Computed values

r2SCAN meta-GGA run on Σ19 (116)[1-10] symmetric tilt grain boundary in rock-salt MgO finished: shortest Mg-Mg distance = 2.78 angstrom, smallest Mg-O interatomic separation = 1.82 angstrom, shortest O-O distance = 2.85 angstrom